Computed values

a near-interface oxygen interstitial in a-HfO2/ML-MoS2 (distance to interface 2 = 3.7 Å, in a-HfO2, local coordination 1 Hf + 1 O at q = +1, 3 Hf at q = -2) was studied in HSE06+D3(BJ) (remark: one site in one model; one charge is only metastable; the glass itself may hold the carrier; the defect moves or rebonds away from this site; its depth differs with its charge; this method missed its lab check), where its thermodynamic charge transition level ε(+1/0) relative to the valence band maximum of monolayer MoS2 equals -0.26 eV, its E_CBM(monolayer MoS2) − ε(+1/0) equals 2.38 eV, its defect level (+1/0) above EV of a-HfO2 equals 0.60 eV and its thermodynamic transition level (+1/0), energy below the conduction band minimum of amorphous HfO2 equals 4.95 eV.
A substitutional Rh dopant in Si-I ([defect] = 1×10²⁰ cm⁻³, q = -1, ignoring scattering from mobile carriers) was studied in r2SCAN + T-matrix and Boltzmann transport (remark: this method missed its lab check on dopants that give free carriers; rough, as its electronic state depends on the k-points; its structure depends on the supercell's size), where its lattice thermal conductivity (LTC) at T = 200 K equals 60.2 W/m-K, its lattice thermal conductivity (LTC) at T = 400 K equals 38.8 W/m-K and its lattice thermal conductivity (LTC) at T = 600 K equals 29.6 W/m-K.
Within a mean-field microkinetic model on rev-vdW-DF2 (worse than guessing on published processes), thermal ALD, film: Ni2Al3, starting surface: Ni2Al3(10-11), Al-terminated, pulse sequence: NiCl2, Al(CH3)3 (doses: 10 Pa for 2 s then 100 Pa for 10 s, with 5 s purges) (remark: this model missed its lab check; growth may be false or begin too cold, as the functionals may put it too far downhill; growth from the precursor alone may be false; saturation is unsure, as dense layers rebuild the surface; unlimited, CVD-like growth from an endless supply of gas, off the film's composition, with solid C favoured; not yet steady) is found to have a net Al deposition per ALD cycle at 300 °C of 0.77 atoms/nm² and a net Ni deposition per ALD cycle at 300 °C of 2.0 atoms/nm².
Within r2SCAN, magnesium at a Σ5 (001) twist grain boundary in face-centered cubic rhodium (solute in place of Rh, solute density per area 2.77 nm⁻²) is found to have a shortest Mg–Rh interatomic distance of 2.77 Å, a Bader charge of the Mg solute of 1.61 e and a segregation-induced normal expansion of the grain boundary, relative to the undecorated boundary of 0.03 Å.
A surface O atom (bonded to H and 2 Ga; 0.1 Å below the adsorbate-free surface's top heavy atom) beside the adsorbed product of the step H2 → H* + H* (H2 dissociates at a bond to H) on clean β-Ga2O3(010) surface (areal coverage of 0.73 per square nanometer) was studied in PBEsol ΔSCF on r2SCAN+rVV10 geometries (remark: its lab check passed, but had no case like this; the surface is metastable, as it has a lower form; the product may have lower forms), where its O 1s BE (vs. E_vac of the adsorbate-free surface, one-point calibration to experiment) equals 538.12 eV and its XPS chemical shift of O 1s from the substrate component equals 1.69 eV.
the gas-phase oxidative addition IrCp + CH4 → IrH(CH3)Cp was studied in ωB97M-V//ωB97X-D3(BJ) (remark: this method missed its lab check on activation energies; DFT didn't confirm the whole path; strong spin-orbit coupling is left out), where its relative enthalpy ΔH of the singlet TS in step 2 of 2 at 298 K (separated reactants as zero) equals -45.3 kJ mol⁻¹.
The reaction N-H* + TiBr4 → N-TiBr3* + HBr (first ligand exchange) on TiN(111) surface with every next-layer N site occupied by NH (lateral cell area of 0.93 nm²) was studied in r2SCAN+rVV10 (remark: this method missed its lab check on barriers; a higher saddle may lie on the way; a lower path may exist), where its transition-state energy relative to the adsorbed state equals 0.85 eV, its saddle-point energy relative to the separated reactants equals -0.39 eV and its reverse barrier height with respect to an intermediate equals 0.76 eV.
Within RPBE//r2SCAN+rVV10, the reaction Co(hfac)2* → Co(hfac)2(g) at the added Co atom (originally bonded to 4 Cl) on CoCl2(10-14) with one added CoCl2 unit (A = 1.49 nm² per surface cell) (remark: not checked against measurements; another spin state is close in energy; its electronic state is in doubt) is found to have an E_des of the etch product of -1.15 eV.
Within r2SCAN on HSE06 geometries, the complex formed by a Ti substitutional on In and a Zn substitutional on In in bixbyite In2O3 (charge +1, spin 1/2, on the In site with 6 O at a mean 2.19 Å and the In site with 6 O at a mean 2.19 Å, about C1 symmetry, nucleus: In with 6 O at 2.15 to 2.26 Å, 2.26 Å from the atom with the most spin) (remark: a lower, rearranged state exists) is found to have a NQCC of ¹¹⁵In of 156 MHz and a spin-up minus spin-down electron count in the atom's Voronoi cell of -0.005 electrons.
Within r2SCAN, a Zn atom (bonded to 5 O; to 3 O without the defect; 2.26 Å from the defect) at an O vacancy with one H 4.6 Å away (charge +1; as H on metal; the missing O was bonded to 1 In and 3 Zn; the metals nearest to the vacant site are Zn at 1.9 Å, Zn at 2.3 Å, In at 2.6 Å, Zn at 2.9 Å and Ga at 3.2 Å) in non-crystalline InGaZnO4 formed by cooling at 270 kelvin per picosecond (remark: such values missed their lab check; a learned potential made the glass; includes a lasting rearrangement of the glass) is found to have a ⁶⁷Zn quadrupolar coupling constant C_Q of 28.1 MHz and an electric field gradient asymmetry parameter of 0.57.
An O atom (of a hydroxyl; neighbours In at 2.30 Å (which has 6 O), In at 2.31 Å (6 O); H at 0.975 Å; 0.98 Å from the defect) at interstitial H (charge -1; as a hydroxyl; nearest metals In at 2.7 Å, In at 2.8 Å, Zn at 2.9 Å, In at 3.2 Å and In at 3.3 Å) in amorphous In-Ga-Zn-O (In:Ga:Zn = 10:1:1) was studied in HSE06 ΔSCF on r2SCAN geometries (remark: a learned potential made the glass; it may ionize in a larger cell; metals trap two of the electrons, and in HSE06 such forms are almost never as stable as charge +1; without the cell's charged background, about 0.2 eV higher per unit of positive charge), where its O 1s XPS binding energy shift vs. the mean over O atoms in the defect-free film equals 0.84 eV.
Within rev-vdW-DF2, the band of the O-H stretch of weakly hydrogen-bonded OH bonded to Si (one mode per cell) at the reacting site after the step O-HfCl3* + MeNH2 → O-HfCl2(NHMe)* + HCl (earlier: HfCl4 binds at O-H and loses Cl as HCl) on α-cristobalite SiO2(101) surface with 4.9 single silanol groups per nm² (A_cell = 1.6 nm²) (remark: the product may have lower forms) is found to have an avg. bond length (stretching bonds) of 0.973 Å.
Within HISS + one-dimensional multiphonon theory with HSE06 coupling, Mo on Al's site in α-Al2O3 [R-3c] (net spin 2 μB at charge -1 and 1 μB at charge -2) (remark: such values missed their lab check badly, and real capture can be far faster) is found to have a direct non-radiative multiphonon capture cross-section for electrons at 300 K, defect initially in charge state -1 of 3.7e-19 cm².
gaseous Al(CF3) (name: (trifluoromethyl)aluminium) was studied in G0W0@ωB97X-D3(BJ)//ωB97X-D3(BJ) (remark: not checked against measurements), where its binding energy of occupied level 8, counted from the highest, with levels of like energy grouped equals 22.7 eV, its binding energy of occupied level 9, counted from the highest, with levels of like energy grouped equals 37.3 eV and its binding energy of occupied level 10, counted from the highest, with levels of like energy grouped equals 39.7 eV.
an O vacancy near the interface of nitrided SiO2 on 4H-SiC(11-20) (0.6 Å from interface 1 in a-SiO2, coordinated by 2 Si) was studied in HSE06 (remark: one site in one model; a metastable level; this method missed its lab check), where its defect level (+1/0) above EV of a-SiO2 equals 2.69 eV and its thermodynamic transition level (+1/0), energy below the conduction band minimum of amorphous SiO2 equals 4.78 eV.
Within r2SCAN+rVV10//rev-vdW-DF2, CHCHCCC* on Co/Si-terminated CoSi2(110) (remark: the same calculation in rev-vdW-DF2 missed its lab check) is found to have a formation energy ΔEf with respect to gaseous CH4 and H2 of 6.71 eV.
Within PBEsol, ZnS [F-43m] (in tension along [100], other stresses relaxed) (remark: past the first instability in r2SCAN) is found to have a true tensile stress σ at ε = 32.5% of 24.9 GPa, a true tensile stress σ at ε = 35% of 26.3 GPa, a true tensile stress σ at ε = 37.5% of 27.6 GPa, a true tensile stress σ at ε = 40% of 28.6 GPa, a true tensile stress σ at ε = 42.5% of 29.4 GPa and a true tensile stress σ at ε = 45% of 30.0 GPa.
Ge DB with Ge_2O backbonding near the SiO2/Ge(001) interface (0.6 Å into the Ge from interface 1, total charge 0, reaction: Ge• + HCl → Ge-Cl + H) was studied in r2SCAN + transition-state theory with a kT/h prefactor (remark: one path at one site in one model; a route with other bond changes is lower; the released atom ends up bonded, not free; an end point may not be fully relaxed; may include a change elsewhere in the stack; more than one step, with one saddle converged; not checked against measurements), where its common logarithm of the zero-point-corrected back-reaction rate in s⁻¹ at 125 °C equals 5.8 and its common logarithm of the zero-point-corrected back-reaction rate in s⁻¹ at 400 °C equals 8.9.
A C atom (bonded to 2 H and C, and to Al of the surface) of intact adsorbed AlEt3 on bare AlN(10-10) (coverage 1.08 per nm²) was studied in r2SCAN on r2SCAN+rVV10 geometries (remark: partly dissociated, with a bond stretched by over 18%; at best metastable, as a reacted form is lower), where its Bader atomic charge q(C) in the electronic ground state equals -0.76 e, its final-state partial charge on C from Bader analysis, including the charge of the core hole equals -1.37 e and its Bader electrons gained by the adsorbate upon core-hole creation (overestimates the charge transfer) equals 0.17.
The recoil ejection of HfCl from the surface of amorphous HfO2 with 6.7 OH per nm², then modified (OH replaced by Cl: 1.7 per nm²) (kick along the outward normal to the group HfCl as a whole with ligands that it shared with its neighbours, which has 6 Hf-O and 1 Cl-Hf bonds to the surface and whose Hf lies 3.57 Å below the highest atom, 1.19 nm² cell at 0 K, one trajectory after a recoil of 13.71 eV, the departing fragment being the kicked atoms with any ligands that hung on them, less any that have broken away) was studied in r2SCAN molecular dynamics (remark: may be off, as the trajectory didn't conserve energy well; a learned potential made the glass), where its spin moment integrated in the departing fragment's atomic spheres at 190.18 fs equals 0.00 μB, its spin moment integrated in the departing fragment's atomic spheres at 238.18 fs equals 0.00 μB, its spin moment integrated in the departing fragment's atomic spheres at 293.65 fs equals 0.00 μB, its spin moment integrated in the departing fragment's atomic spheres at 350.63 fs equals 0.00 μB and its spin moment integrated in the departing fragment's atomic spheres at 409.58 fs equals 0.00 μB.
Within LDA, Ge/Ce co-doped tetragonal Hf0.5Zr0.5O2 (P42/nmc) with 6.25% Ge and 6.25% Ce on the cation sites (no applied stress, one SQS realization with cell contents Hf14Zr14Ge2Ce2O64) (remark: the same calculation in r2SCAN+rVV10 missed its lab check; functionals disagree widely) is found to have a mean static k value at fixed strain of 31.7, a lowest principal low-frequency permittivity at constant strain, electronic plus ionic of 28.4, a second-largest principal static permittivity at constant strain of 30.3 and a greatest principal value of the static relative permittivity tensor at zero strain change of 36.4.
Within optB88-vdW//rev-vdW-DF2, Ru(acac)2(CO)2 adsorbed on Ru(10-11) (acac: acetylacetonate) (remark: the same calculation in rev-vdW-DF2 missed its lab check on binding energies) is found to have a ΔG of adsorption at 200 °C and a pressure of 10 Pa, harmonic adsorbate model of -2.69 eV, a ΔG of adsorption at 300 °C and a pressure of 10 Pa, harmonic adsorbate model of -2.31 eV and a ΔG of adsorption at 400 °C and a pressure of 10 Pa, harmonic adsorbate model of -1.94 eV.
Within PBEsol + non-self-consistent spin-orbit coupling on rescaled r2SCAN geometries, a freestanding 1.18-nm-thick (001)-oriented thin film of tungsten nitride W2N [I4_1/amd, No. 141] (18-layer slab, W termination on both surfaces, cleavage plane 0.14 Å above the next N plane, 300 K, transport along the lower-conductance in-plane ⟨100⟩ direction) (remark: not checked against measurements) is found to have a ballistic Landauer conductance per unit width at μ − EF = -0.2 eV of 8.41 G₀/nm, a ballistic Landauer conductance per unit width at μ − EF = -0.1 eV of 8.17 G₀/nm, a ballistic Landauer conductance per unit width at μ − EF = +0.1 eV of 7.20 G₀/nm and a ballistic Landauer conductance per unit width at μ − EF = +0.2 eV of 7.64 G₀/nm.
Within TASK on r2SCAN geometries, ZnTe (F-43m) with Sb replacing 1.56% of the Te atoms (2.8×10²⁰ cm⁻³) (periodically repeated neutral impurity, at the pure host's r2SCAN+rVV10 lattice constants, SOC not included) (remark: not checked against measurements; its carriers are neither clearly free nor bound; the valence band edge is ill-defined) is found to have a valence band edge shift due to doping (lowest split component) of -0.246 eV, a spectral weight of the lowest VBM-derived level of 21 %, an energy shift upon doping of the second-lowest component of the split valence band maximum of 0.123 eV and a Bloch spectral weight of the second level of the split VBM in order of increasing energy of 78 %.